| Formula | Space group | System | Method | Result |
|---|---|---|---|---|
| GeHfSiO6 | P2 | - | MACE-MPA-0 (machine-learned potential) | highest Γ-point phonon frequency of the simulation cell 997.0 cm^-1 |
| CsCl | - | (001) slab, t ≈ 11 Å, outermost Cs atoms replaced with Tl | GGA-PBE | average nearest-neighbor distance 3.268 Å; geometric thickness (center to center of the outermost atoms) 6.659 Å; distance from a substituted site to the nearest host atom in the film 3.207 Å |
| Fe$_4$PtNi$_3$ | Cmmm | $\mathrm{Ir_{Pt}}$, substituted fraction x = 1/4 | GGA-PBE | ΔE$_{sub}$ 0.5 eV |
| TaTi$_4$C$_5$ | R-3m | - | LDA | electronic DOS in a window of about ±0.4 eV centered on the Fermi energy 0.217 states/eV per atom |